Si vacancy with N in place of C beside it near the interface of SiO2 on the polar faces of 4H-SiC, 3.2 Å into the 4H-SiC from interface 1, the Si face, (0001), of 4H-SiC against SiO2; r²SCAN (remark: one site in one model; one charge is only metastable; the defect moves or rebonds away from this site; includes a wider rearrangement of the stack; its rebonding leaves an atom further out short of a bond; a broken-symmetry spin state; the same calculation in HSE06 missed its lab check); thermodynamic charge-state transition energy (+1/0) measured from the valence band top of 4H-SiC -0.62 eV